First-principles data

gas-phase reaction SeH(OMe) → SeH2 + HCHO by transition-state theory on ωB97M-V (remark: not checked against measurements) -> log10 k∞ (s⁻¹) at 200 °C -17.3, log10 k∞ (s⁻¹) at 300 °C -12.1, log10 k∞ (s⁻¹) at 400 °C -8.4
gas-phase reaction Mg(NiPr2)2 → MgH(NiPr2) + iPrN=CMe2 by transition-state theory on ωB97M(2)//PBE0-D3(BJ) (remark: not checked against measurements; the saddle lies below the separated products) -> log10 k∞ (s⁻¹) at 200 °C -0.8, log10 k∞ (s⁻¹) at 300 °C 1.7, log10 k∞ (s⁻¹) at 400 °C 3.5
the gas-phase reaction AsH2(OiPr) → AsH2(OH) + propene by transition-state theory on ωB97M-V//PBE0-D3(BJ) (remark: not checked against measurements) -> log10 k∞ (s⁻¹) at 200 °C -14.2, log10 k∞ (s⁻¹) at 300 °C -9.3, log10 k∞ (s⁻¹) at 400 °C -5.8
gas-phase reaction AlCl2(NEtMe) → AlHCl2 + MeN=CHMe by transition-state theory on PBE0-D3(BJ) (remark: not checked against measurements; the saddle lies below the separated products) -> log10 k∞ (s⁻¹) at 200 °C -2.4, log10 k∞ (s⁻¹) at 300 °C 0.3, log10 k∞ (s⁻¹) at 400 °C 2.2
gas-phase reaction SbH2(OtBu) → SbH2(OH) + Me2C=CH2 by transition-state theory on CCSD(T)//PBE0-D3(BJ) (remark: not checked against measurements) -> log10 k∞ (s⁻¹) at 200 °C -12.8, log10 k∞ (s⁻¹) at 300 °C -8.2, log10 k∞ (s⁻¹) at 400 °C -4.9
gas-phase reaction TiCl3(OiPr) → TiHCl3 + Me2CO by transition-state theory on ωB97M-V//PBE0-D3(BJ) (remark: not checked against measurements; the saddle lies below the separated products; a structure keeps a stray imaginary mode) -> log10 k∞ (s⁻¹) at 200 °C -8.5, log10 k∞ (s⁻¹) at 300 °C -4.6, log10 k∞ (s⁻¹) at 400 °C -1.9
gas-phase reaction Pb(OtBu)2 → Pb(OH)(OtBu) + Me2C=CH2 by transition-state theory on ωB97M-V//PBE0-D3(BJ) (remark: not checked against measurements) -> log10 k∞ (s⁻¹) at 200 °C -13.5, log10 k∞ (s⁻¹) at 300 °C -8.7, log10 k∞ (s⁻¹) at 400 °C -5.3
gas-phase reaction AsH2(SH) → AsH + H2S by transition-state theory on r²SCAN-D4//PBE0-D3(BJ) (remark: not checked against measurements; the products need a change of spin) -> log10 k∞ (s⁻¹) at 200 °C -8.2, log10 k∞ (s⁻¹) at 300 °C -4.4, log10 k∞ (s⁻¹) at 400 °C -1.7
gas-phase reaction S(NEtMe)2 → SH(NEtMe) + MeN=CHMe by transition-state theory on CCSD(T)//PBE0-D3(BJ) (remark: not checked against measurements) -> log10 k∞ (s⁻¹) at 200 °C -28.7, log10 k∞ (s⁻¹) at 300 °C -21.3, log10 k∞ (s⁻¹) at 400 °C -16.1
gas-phase reaction Zr(MeCp)(OiPr)3 → Zr(MeCp)(OH)(OiPr)2 + propene by transition-state theory on PBE0-D3(BJ) (remark: not checked against measurements) -> log10 k∞ (s⁻¹) at 200 °C -15.2, log10 k∞ (s⁻¹) at 300 °C -10.1, log10 k∞ (s⁻¹) at 400 °C -6.6
gas-phase reaction BH3 → BH + H2 by transition-state theory on CCSD(T)//ωB97M-V (remark: not checked against measurements) -> log10 k∞ (s⁻¹) at 200 °C -23.7, log10 k∞ (s⁻¹) at 300 °C -17.0, log10 k∞ (s⁻¹) at 400 °C -12.2
the gas-phase reaction Ti(OMe)3(OEt) → TiH(OMe)3 + MeCHO by transition-state theory on CCSD(T)//PBE0-D3(BJ) (remark: not checked against measurements; the saddle lies below the separated products) -> log10 k∞ (s⁻¹) at 200 °C -10.1, log10 k∞ (s⁻¹) at 300 °C -6.0, log10 k∞ (s⁻¹) at 400 °C -3.0